Within r²SCAN, trigonal CaLaAg$_2$Pb$_2$ (P$\bar{3}$m1) is found to have a calculated band gap of 0.00 eV.
monoclinic Pb$_2$Nb$_2$O$_7$ (C2/m) was studied in DD-PBE0, where its calculated band gap equals 4.12 eV.